Bi2 O7 Si2 (C2/m) (12 GPa) was studied in PBEsol, where its static permittivity equals 16.2.